First-principles data

Within SevenNet-0+D3(BJ) (machine-learned potential), trigonal Ga3AlIn2N6 (P31m, trigonal) is found to have an isotropic shear modulus μ (Hill approximation) of 76.89 GPa, an E_VRH of 200.8 GPa, a maximum zone-centre phonon frequency ω_max of the modelled cell of 718.4 cm-1, an enthalpy of mixing ΔH_mix from the P3m1 end members GaAlN2 and GaInN2 of -9.446 meV atom⁻¹, a ν (Hill average) of 0.305 and a Vickers hardness (empirical model) of 11.61 GPa.
MgLiBi (F-43m) was studied in r2SCAN, where its DOS within ~0.2 eV of EF equals 0.202 states/eV per atom and its mean carrier speed at the Fermi energy equals 6.335 10⁵ m/s.